Calculations on TiCoAs (space group F-43m, No. 216) (on the lattice of TiCoSb) with B3LYP yield a theoretical smallest direct gap of 2.818 eV and a largest spin moment on one atom of 0.000 μB.